DFT results

crystal & space group & case & theory & result \\
\hline
Rh$_{2}$MoO$_{6}$ & P4$_{2}$/mnm & - & r²SCAN & energy of formation -1.43 eV/atom \\
SrPdH3 & Pm-3m & - & GGA-PBEsol & net moment 0.00 μB/atom \\
CsK$_{4}$LiSb$_{2}$ & P6$_{3}$/mmc & - & r2SCAN+rVV10 & calculated Kane energy of the transition across the least direct gap 0.00 eV \\
Dy4MgO4Cl6 & R-3m & temperature: 300 & Boltzmann equation in r2SCAN+rVV10 & mean lattice thermal conductivity at 300 K by the Boltzmann equation in r2SCAN 9.83 W/(m K); mean width of the phonons, as a share of their frequency, in r2SCAN with dispersion forces at 300 K 1.5 %; share of the lattice thermal conductivity that is tunnelling between modes at 300 K by the Boltzmann equation in r2SCAN 1 % \\
BaLaON & Cc & - & r2SCAN+rVV10 & volume 20.0 Å³/atom \\
Ca$_{3}$Hg$_{2}$ & P4/mbm & - & r²SCAN & least plasma energy over polarisations 3.90 eV; share of sunlight that a flat surface absorbs 26 %; plasmonic quality −ε1/ε2 at 633 nm 1.51; reflectance at 633 nm 76 %; transmittance of daylight through a film 10 nm thick 46 % \\
ThIrP & P$\bar{6}$m2 & - & GGA-PBEsol & net moment 0.00 μB/atom \\
NbRuPt4Si & P4/mmm & - & r²SCAN & volume 15.3 Å³/atom \\
CaSnS$_{2}$ & I4$_{1}$/amd & gap: own, wavelength: 589, thickness: 500 & r2SCAN with independent particles and r2SCAN+rVV10's gap, at long wavelengths & long-wave refractive index by independent particles 3.66; long-wave birefringence by independent particles 1.116 \\
CaAu & Cmcm & - & r2SCAN+rVV10 & energy of formation -0.81 eV/atom \\
CsBeCl3 & Amm2 & - & r2SCAN+rVV10 & depth of the polar well 291.5 meV per atom; barrier to reversing the polarisation 291.5 meV per atom \\
K3AuC14 & P2 & - & GGA-PBEsol & density 2.31 g/cm³; states at Fermi level 0.22 per eV per atom \\